Computed values

compound, system, functional, remark, shortest bond length Ir-Ir [Å], longest bond length Ir-Ir [Å], bond length Ir-W (to the adsorbate) [Å]
bare Ir(111), "surface Ir atom (bonded to 9 Ir, and to W of the adsorbate; level with the adsorbate-free surface's top heavy atom) beside intact adsorbed WOCl4, coverage 0.98 per nm²", r2SCAN+rVV10, "partly dissociated, with a bond stretched by over 18%; at best metastable, as a reacted form is lower", 2.69, 2.82, 2.50